Calculated properties

DFT (PBEsol) gives an anatase cell of 16 TiO₂ units with 1 Sr and 2 Ta occupying Ti positions (most stable configuration found, fully relaxed cell, C2 symmetry, ideal anatase axes with a ≤ b) (remark: the same calculation in PBEsol on the r2SCAN+rVV10 structure missed its lab check) an optical dielectric constant along the a axis of 6.22, a high-frequency relative permittivity ε_∞ in the b direction of 6.22 and a high-frequency relative permittivity parallel to the c axis of 5.66.

scalar-relativistic r2SCAN gives a free pair of neutral beryllium and strontium atoms (lowest of the calculated electronic states) an E(next) − E(lowest) for the electron configurations found at R = 0.4 Å of 0.48 eV, an E(next) − E(lowest) for the electron configurations found at R = 0.45 Å of 0.55 eV, an E(next) − E(lowest) for the electron configurations found at R = 0.5 Å of 0.51 eV, an E(next) − E(lowest) for the electron configurations found at R = 0.6 Å of 0.14 eV, an E(next) − E(lowest) for the electron configurations found at R = 0.7 Å of 0.50 eV and an E(next) − E(lowest) for the electron configurations found at R = 0.8 Å of 0.95 eV.

hybrid DFT (HSE06) predicts that Pt in an interstitial position in alpha-quartz O₂Si (net magnetization 0 μB (q = +2), 1 μB (q = +1)) (remark: such values missed their lab check) has a 0 K emission peak width (FWHM) for capture of a CBM electron by the +2 charge state of 0.64 eV.

r2SCAN+rVV10 gives the reaction C6H6N* + H2O → aniline + OH* at a full inhibitor layer of aniline (bound by aniline + OH* → C6H6N* + H2O; 3.9 per nm²) on amorphous Ta₂O₅ surface bearing 4.7 OH groups per nm² (1.27 nm² of surface per supercell) (remark: one patch of a glass that a learned potential made; the slab has a lower form) a Bader charge of the reacting Ta atom at the transition state of 3.02 e, a Bader charge of the reacting N atom at the transition state of -1.32 e, a Bader charge of the reacting C atom at the transition state of 0.37 e, a Bader charge of the reacting O atom at the transition state of -1.26 e and a Bader charge of the reacting H atom at the transition state of 0.59 e.

DFT (r2SCAN) gives N on O's site in wurtzite ZnO (space group P63mc) (remark: the spin is unsure) a number of unpaired electrons in the +1 charge state of 2, a number of unpaired electrons in the 0 charge state of 1, a number of unpaired electrons in the -1 charge state of 0.0, a N local moment for q = +1 (PAW sphere) of 0.54 μB and a N local moment for q = 0 (PAW sphere) of 0.38 μB.

PBE0-D3(BJ)//ωB97X-D3(BJ) gives dissociative attachment of an electron to an isolated SiH₂(thf) molecule to give atomic hydrogen and a SiH(thf)⁻ anion made up of loosely bound fragments (thf: tetrahydrofuran) (remark: not checked against measurements) a 0 K thermochemical limit for the reaction of 2.44 eV.

ωB97M-V//ωB97X-D3(BJ) gives gaseous MoO(NMe2) (name: (dimethylamido)oxomolybdenum) a Mo 5s component of the MO emptied upon vertical ionization of 45 %, a Mo 4d component of the MO emptied upon vertical ionization of 30 %, an O 2p component of the MO emptied upon vertical ionization of 14 %, a hole-orbital weight outside the occupied free-atom shells (vertical ionization) of 9 % and a r_rms of the orbital vacated on vertical ionisation of 1.7 Å.

hybrid DFT (HSE06) gives Au in an interstitial position in monoclinic HfO₂ (space group P2₁/c, no. 14) (charge 0, spin 1/2, about C1 symmetry, nucleus: O with 3 Hf at 2.03 to 2.16 Å, 2.71 Å from the atom with the most spin) (remark: this charge is never the stable one) a ¹⁷O principal hyperfine coupling constant (smallest in magnitude) of -7.02 MHz, a ¹⁷O principal hyperfine coupling constant (middle by magnitude) of -7.08 MHz, a largest-magnitude principal value of the ¹⁷O hyperfine tensor of -32.5 MHz and a core-polarisation term of the isotropic ¹⁷O HFCC of 6.88 MHz.

detailed balance with unit sticking on RPBE//rev-vdW-DF2 predicts that MoO₂Cl(ads) on Mo₃Si(110) with Si termination (remark: the same calculation in rev-vdW-DF2 missed its lab check on binding energies) has a log10 of the rate constant for desorption in s⁻¹ at 200 °C of -11.5, a log10 of the rate constant for desorption in s⁻¹ at 300 °C of -6.3 and a log10 of the rate constant for desorption in s⁻¹ at 400 °C of -2.6.

LAK ΔSCF on r2SCAN geometries gives an In atom (with a share of the trapped electrons; neighbours O at 2.18, 2.27, 2.35 and 2.41 Å; nearest metal Zn at 2.74 Å; 1.62 Å from the defect) at an O vacancy (charge 0; the missing O was bonded to 1 In and 3 Zn; nearest metals In at 1.6 Å, Zn at 1.8 Å, Zn at 2.2 Å, Zn at 2.6 Å and In at 3.2 Å) in amorphous form of InGaZnO₄ (remark: not checked against measurements; a learned potential made the glass) an In 3d binding energy relative to the average for indium in the defect-free film of -0.37 eV.

harmonic transition-state theory on optB88-vdW//rev-vdW-DF2 predicts that cyclo[CH₂CH₂CH₂CHCH]* → cyclo[CH₂CH₂CHCHCH]* + H* on Ru(0001) (remark: the same calculation in rev-vdW-DF2 missed its lab check on barriers) has a lg(k_fwd/s⁻¹) at 200 °C of 11.2, a lg(k_fwd/s⁻¹) at 300 °C of 11.5, a lg(k_fwd/s⁻¹) at 400 °C of 11.7, a log10 k_b (s⁻¹ per site, unit coverages) at 300 °C of 7.5 and a log10 of the reaction probability per incident gas molecule at 300 °C of 0.0.

scalar-relativistic r2SCAN predicts that a free pair of neutral germanium and tungsten atoms (lowest of the calculated electronic states) has a HOMO energy at 0.35 Å of -5.68 eV, a HOMO energy at 0.4 Å of -5.27 eV, a HOMO energy at 0.45 Å of -5.20 eV, a HOMO energy at 0.5 Å of -5.13 eV, a HOMO energy at 0.6 Å of -5.59 eV and a HOMO energy at 0.7 Å of -5.58 eV.

r2SCAN+rVV10 gives Al(NMe2)3 adsorbed on hydroxylated monoclinic ZrO2(-111), with 4.5 bridging OH per nm² (0.75 intact molecules per nm²) (remark: a bond of the surface opens) a shortest bond from adsorbate N to surface Zr of 2.38 Å, a shortest bond from adsorbate Al to surface O of 1.84 Å, a maximum adsorption-induced Al–N bond length change of 0.200 Å and a maximum adsorption-induced C–N bond length change of 0.036 Å.

RPBE//r2SCAN+rVV10 gives the reaction O-H* + Hf(OMe)4 → O-Hf(OMe)3* + MeOH (first ligand exchange) on OH-terminated α-Al₂O₃(0001) with a bridging-OH coverage of 15.3 per nm² (slab model with a 1.37 nm² lateral cell) (remark: not checked against measurements) a pre-reaction adsorption energy, negative when bound of 0.29 eV, a reaction energy ΔE, separated reactants → separated products of -0.14 eV, a reaction energy ΔE, separated reactants → separated products, at the most favorable site found of -0.16 eV, a reaction energy ΔE, separated reactants → adsorbed products (before desorption) of -0.03 eV and a desorption energy of the gaseous product of -0.11 eV.

DFT (PBEsol) predicts that cluster of 2 Sb atoms on Ti(0001) (lowest-energy geometry found, no chemical reaction with the support) (remark: the same calculation in r2SCAN+rVV10 missed its lab check; the program warned about an electronic state; the slab's magnetism may be an artefact) has an E_b/n relative to isolated adatoms (positive = attractive) of -0.01 eV, a reaction energy for cluster(N) → cluster(N−1) + isolated adatom, all adsorbed of -0.02 eV and a binding energy per atom relative to free atoms (positive = bound) of 4.83 eV.

LAK + Boltzmann transport with a constant mean free path predicts that Al₃Pt₂ (space group P3̄m1, no. 164) (geometry optimized at the r²SCAN level) (remark: not checked against measurements) has an orbital contribution to the transverse MR ratio (3-axis avg., B·λ = 100 T·nm) of 0.50 %, an orbital contribution to the transverse MR ratio (3-axis avg., B·λ = 1000 T·nm) of 16 %, a longitudinal Lorentz-force magnetoresistance Δρ/ρ_0 (three-axis mean, B × mean free path = 100 T nm) of 0.20 % and a longitudinal Lorentz-force magnetoresistance Δρ/ρ_0 (three-axis mean, B × mean free path = 1000 T nm) of 5.0 %.